Calculated properties

- Ca2Au6Sb, (10-10) film, about 11 Å thick (on the ordered crystal's own axes), with Ag for the outermost Au: HSE12s N(E) within ~0.2 eV of E_F 0.366 states/eV per atom
- Ti2TaGe6 in No. 21, (001)-oriented surface, film thickness 6.7 Å: PET-OMAD-S (machine-learned potential) surface energy σ 1.5 J m-2
- InGeTe3 in No. 11, (010)-oriented surface, film thickness 8.5 Å: WC N(E) within ~0.2 eV of E_F 0.464 states/eV per atom
- magnesium molybdate in No. 125: HSE03 average electron effective mass 1.22 m_e